optB88-vdW//rev-vdW-DF2 predicts that the elementary step CH₃C(N)(O)N* + * → CH₃C(N)N* + O* on Cu(111) (remark: not checked against measurements) has a reaction energy for separately adsorbed reactants and products of -1.22 eV.
RPBE//rev-vdW-DF2 gives the surface reaction cyclo[C(CHCH₃)CHCHCHCHCH](ads) → cyclo[C(CHCH₂)CHCHCHCHCH](ads) + H(ads) on Ru(0001) (remark: not checked against measurements) a reaction energy for separately adsorbed reactants and products of -0.10 eV.
r2SCAN+rVV10//rev-vdW-DF2 predicts that the surface reaction MoO(NH)Cl₄(ads) + H(ads) → MoO(NH)Cl₃(ads) + HCl(ads) on Mo/N-terminated β-Mo₂N(001) (remark: this method puts whole depositions too far uphill) has a reaction energy for separately adsorbed reactants and products of -0.46 eV.
RPBE//rev-vdW-DF2 gives the reaction MoO(Cp)* → Mo(Cp)* + O* on Mo(111) (remark: this method puts whole depositions too far uphill) a reaction energy for separately adsorbed reactants and products of -0.47 eV.
optB88-vdW//r2SCAN+rVV10 predicts that the reaction Hf(NMe2)4 → C8H23HfN4* + H* (by C-H scission; Hf(NMe2)4 = tetrakis(dimethylamido)hafnium) at a full inhibitor layer of CF3COOH (bound by CF3COOH → C2OF3* + O* + ½ H2; 3.4 per nm²) on bare W(110) slab (1.48 nm² supercell) (remark: not checked against measurements; a product has no bond to the surface, and might desorb) has a reaction energy to the adsorbed products, relative to the separated reactants of -2.08 eV.
HSE06-D3(BJ)//r2SCAN+rVV10 predicts that the reaction Ru(cymene)(chd) → Ru(cymene)* + chd (Ru(cymene)(chd) = (1,3-cyclohexadiene)(p-cymene)ruthenium) on AlN(0001) surface terminated by NH₂ on three quarters of the top Al and by NH₃ on the remaining quarter (1.00 nm² supercell) (remark: not checked against measurements; crowded by its periodic images; its electronic state is in doubt; the polar slab has an unscreened field) has a ΔE_rxn (separated reactants → separated products) of 1.97 eV.
RPBE//rev-vdW-DF2 predicts that the cleavage of adsorbed CCCC into 2 surface-bound C2 fragments on the silicon-terminated (011) surface of IrSi (unit cell with b < a < c) (remark: not checked against measurements) has a reaction energy for separately adsorbed reactants and products of 0.49 eV.
rev-vdW-DF2//r2SCAN+rVV10 gives the reaction O-H* + Mo(MeCp)(CO)2(NO) → O-Mo(CO)2(NO)* + MeCpH (Mo(MeCp)(CO)2(NO) = dicarbonyl(methylcyclopentadienyl)(nitrosyl)molybdenum) on TiN(111) with a full monolayer of O at the next-layer N lattice sites and 1/3 ML H bonded to O (0.93 nm² supercell) (remark: not checked against measurements; the gaseous product is hardly bound there) a reaction energy to the adsorbed products, relative to the separated reactants of 0.05 eV.
ωB97M-V//r2SCAN+rVV10 predicts that the reaction N-H* + HfCp(OMe)3 → N-Hf(OMe)3* + CpH (HfCp(OMe)3 = (cyclopentadienyl)trimethoxohafnium) on amorphous Si3N4 with 4.3 NH2 and 4.3 NH per nm² (1.16 nm² cell) (remark: not checked against measurements; its edge-sharing tetrahedra may be unusually reactive; one patch of a glass that a learned potential made; the slab has a lower form) has a reaction energy to the adsorbed products, relative to the separated reactants of -1.07 eV, a ΔE_rxn (separated reactants → separated products) of -0.40 eV and an E_des of the gaseous product of 0.67 eV.
optB88-vdW//rev-vdW-DF2 predicts that ring cleavage of surface-bound cyclo[CCH(O)CHCHCH] to give the open-chain species CCHCHCHCHO* on Rh(211) (remark: not checked against measurements) has a reaction energy for separately adsorbed reactants and products of -0.91 eV.
RPBE//r2SCAN+rVV10 gives the reaction GeH2* → Ge* + H2(g) (elimination from an adsorbed fragment; the group's H leaves with one of its own H atoms) bridging the two atoms of one dimer (Ge and Ge) on otherwise H-covered Ge/Si(001)-(2×1) with 1 ML Ge (2.36 nm² surface cell) (remark: not checked against measurements) a reaction energy ΔE_r to the isolated products of 0.33 eV.
rev-vdW-DF2//r2SCAN+rVV10 predicts that the reaction Si-H* + Hf(MeCp)2Me2 → Si-Me* + HfH(MeCp)2Me (Hf(MeCp)2Me2 = dimethylbis(methylcyclopentadienyl)hafnium) on Si(100)-(2×1), with one H on each dimer atom (1.18 nm² cell) (remark: not checked against measurements) has a reaction energy to the adsorbed products, relative to the separated reactants of -0.65 eV, a ΔE_rxn (separated reactants → separated products) of -0.18 eV and an E_des of the gaseous product of 0.47 eV.
RPBE//rev-vdW-DF2 gives CH₃N(CH₂)CH₃* dissociation to CH₃N(CH)CH₃* + H* on the CoAl(110) surface exposing both Al and Co (remark: not checked against measurements) a reaction energy for separately adsorbed reactants and products of -0.29 eV.
rev-vdW-DF2//r2SCAN+rVV10 gives the reaction [C4H10O2Si]H* + Ru(EtCp)2 → [C4H10O2Si]Ru(EtCp)* + EtCpH (Ru(EtCp)2 = bis(ethylcyclopentadienyl)ruthenium) at a full inhibitor layer of butyltrihydroxysilane (bound by Si(nBu)(OH)3 + H* → SiC4H11O2* + H2O; 2.8 per nm²), less one molecule per cell, on amorphous SiO2 with 4.1 OH per nm² (1.45 nm² cell) (remark: not checked against measurements; one patch of a glass that a learned potential made; the slab has a lower form) a reaction energy to the adsorbed products, relative to the separated reactants of 0.14 eV.
RPBE//rev-vdW-DF2 predicts that loss of one H atom from adsorbed CH₃N to the surface, forming CH₂N* and H*, on Si-terminated TiSi₂ (C54) (111) (remark: not checked against measurements) has a reaction energy for separately adsorbed reactants and products of 0.77 eV.
optB88-vdW//rev-vdW-DF2 gives the reaction Rh(C2H5)(CO)2* → Rh(C2H4)(CO)2* + H* on Al/Rh-terminated RhAl(110) (remark: this method puts whole depositions too far uphill) a reaction energy for separately adsorbed reactants and products of -0.52 eV.
RPBE//rev-vdW-DF2 predicts that the reaction Ni(Me-amd)* + H* → Ni* + HMe-amd* on Al/Ni-terminated NiAl(110) (HMe-amd: N,N'-dimethylacetamidine, Me-amd: N,N'-dimethylacetamidinate) (remark: this method puts whole depositions too far uphill) has a reaction energy for separately adsorbed reactants and products of 1.11 eV.
RPBE//rev-vdW-DF2 predicts that cyclo[C(CH₂CH₃)(O)CHCHCHCH]* → EtCp* + O* on Ir(111) (remark: not checked against measurements) has a reaction energy for separately adsorbed reactants and products of -0.19 eV.
r2SCAN+rVV10//rev-vdW-DF2 predicts that the reaction AlCpCl2* → AlCpCl* + Cl* on Al-terminated Al3Ta(110) (remark: this method puts whole depositions too far uphill) has a reaction energy for separately adsorbed reactants and products of 0.54 eV.
r2SCAN+rVV10//rev-vdW-DF2 predicts that the reaction OSiO* → SiO* + O* on Si-terminated TaSi2(10-12) (remark: not checked against measurements; the surface itself rearranges) has a reaction energy for separately adsorbed reactants and products of -0.29 eV.
HSE06-D3(BJ)//r2SCAN+rVV10 predicts that the reaction C2H3O2* + H2O → AcOH + OH* at a full inhibitor layer of acetic acid (bound by AcOH + OH* → C2H3O2* + H2O; 5.4 per nm²) on OH-terminated amorphous Al₂O₃ (7.2 OH nm⁻²) (1.11 nm² supercell) (remark: r2SCAN+rVV10 missed its lab check on layers' densities and losses; one patch of a glass that a learned potential made; the slab has a lower form) has a reaction energy to the adsorbed products, relative to the separated reactants of 0.46 eV, a ΔE_rxn (separated reactants → separated products) of 1.15 eV and an E_des of the gaseous product of 0.68 eV.
rev-vdW-DF2 predicts that the reaction AlH(Me-amd)* → Al(Me-amd)* + H* on Al-terminated θ-CuAl2(001) (Me-amd: N,N'-dimethylacetamidinate) (remark: this method puts whole depositions too far uphill) has a reaction energy for separately adsorbed reactants and products of 0.31 eV.
r2SCAN+rVV10//rev-vdW-DF2 predicts that the reaction AlH(CH3CH(CH3)O)* → AlH* + CH3CH(CH3)O* on Al-terminated γ-TiAl(110) (remark: this method puts whole depositions too far uphill; the slab's lower magnetic state isn't used) has a reaction energy for separately adsorbed reactants and products of 0.23 eV.
optB88-vdW//rev-vdW-DF2 predicts that the elementary step CH₂C(C)CH₂* + * → CH₂CC* + CH₂* on Al-terminated RuAl(100) (remark: not checked against measurements) has a reaction energy for separately adsorbed reactants and products of 1.05 eV.
optB88-vdW//rev-vdW-DF2 predicts that the reaction NH₃* + Cl* → NH₂* + HCl* on the Ni(111) surface (remark: not checked against measurements) has a reaction energy for separately adsorbed reactants and products of 1.69 eV.